Calculated properties

Calculations on a neutral La vacancy (17-fold site) in La2RhPtZn4 (Amm2) (32-atom cell) with HSE yield a density of states within about 0.4 eV of the Fermi level of 0.417 states/eV per atom.
Calculations on substitutional Bi on the Hf site (Bi_Hf) in trigonal HfSnSe2Te2 (P-3m1, no. 164) (1 in 4) with rVV10 yield a density of states within about 0.4 eV of the Fermi level of 0.320 states/eV per atom.
With r²SCAN, we obtain for substitutional S on the O site (S_O) (5-fold site) in orthorhombic lanthanum ferrite (LaFeO3) (Imma, no. 74) (4.17% S) (remark: doubtful: the run may have ended in a false, metastable or unconverged electronic or spin state) a density of states within about 0.4 eV of the Fermi level of 0.284 states/eV per atom, a spin polarisation near the Fermi level of -42.79 %, a net spin moment of the cell of 36.56 μB and a largest spin moment on one atom of 3.911 μB.
Calculations on a neutral Ni vacancy (site 1 of 4) in Fe4PdNi7 (P-1) (24-atom cell) with HSE yield a density of states within about 0.4 eV of the Fermi level of 0.328 states/eV per atom, a spin polarisation near the Fermi level of -34.88 %, a net spin moment of the cell of 36.41 μB and a largest spin moment on one atom of 3.407 μB.
Calculations on substitutional vanadium on the Ge site in hexagonal Ti5Ge3 (P63/mcm, no. 193) (1 in 12) with r2SCAN+SOC yield a density of states within about 0.4 eV of the Fermi level of 0.744 states/eV per atom.
Calculations on substitutional Ga on the Al site (Ga_Al) (next to 2 Al) in triclinic Y3CuAl3 (P-1, no. 2) (1 in 12) with N12 yield a density of states within about 0.4 eV of the Fermi level of 0.853 states/eV per atom.
With LAK, we obtain for tetragonal Y2Rh5As2 (P4/mmm, no. 123) a density of states within about 0.4 eV of the Fermi level of 0.512 states/eV per atom.
Calculations on monoclinic Ta8VMo (Cm, no. 8) with r²SCAN yield a density of states within about 0.4 eV of the Fermi level of 1.197 states/eV per atom and an energy of mixing from V9Mo and Ta9Mo in the C2/m structure of 15.64 meV/atom.
With r²SCAN, we obtain for a neutral In vacancy in HfNbIn (I4mm) (27-atom cell) a density of states within about 0.4 eV of the Fermi level of 0.801 states/eV per atom.
Calculations on tetragonal NbMoO5 (P4/nmm, no. 129) with AM05 yield a density of states within about 0.4 eV of the Fermi level of 0.310 states/eV per atom.
With GGA-PBEsol, we obtain for Rh substituting for Ir (next to 12 Ir) in Ir3Cu (P4/mmm) (4.17% Rh) a density of states within about 0.4 eV of the Fermi level of 0.816 states/eV per atom.
Calculations on monoclinic Pd3AuTe8 (C2/m, no. 12) with r²SCAN yield a density of states within about 0.4 eV of the Fermi level of 0.474 states/eV per atom.